Calculated properties

* OH-terminated α-cristobalite SiO₂(101) with 4.9 OH nm⁻² as single silanols, reaction O-W(NtBu)2(NMe2)* + H → O-W(NtBu)2* + HNMe2 (ligand's removal by a hydrogen atom; following O-H* + W(NtBu)2(NMe2)2 → O-W(NtBu)2(NMe2)* + HNMe2; the grafted W is bonded to one O of the surface), 1.63 nm² cell: transition-state theory on HSE06-D3(BJ)//r2SCAN+rVV10 (remark: not checked against measurements; the products lie above the transition state; the surface has already gained unpaired spins) log10 of the rate constant (s⁻¹) for reaction from the adsorbed state at 100 °C 7.6, log10 of the rate constant (s⁻¹) for reaction from the adsorbed state at 200 °C 8.7, log10 of the rate constant (s⁻¹) for reaction from the adsorbed state at 300 °C 9.5, log10 of the rate constant (s⁻¹) for reaction from the adsorbed state at 400 °C 10.1